DFT results

Formula & Space group & System & Method & Result \\
\hline
Sc2HfZrN4 & P4/mmm & 2 + 2 superlattice & r²SCAN & density of states within about 0.4 eV of the Fermi level 0.212 states/eV per atom \\
AuCuTi & #191 & 1/1 SL & EAM (force field) & elastic constant C44 8.48 GPa; Poisson's ratio (Hill average) 0.407; longitudinal speed of sound in a polycrystal 3.751 km/s; transverse speed of sound in a polycrystal 1.484 km/s; elastic Debye temperature 197.8 K \\
Cu4PtNiLa2 & #7 & 2/2 SL & PET-OMat-S (machine-learned potential) & formation energy -0.36 eV per atom \\
NiPt2PdGe2 & #156 & - & vdW-DF-C09 & density of states within about 0.4 eV of the Fermi level 0.359 states/eV per atom \\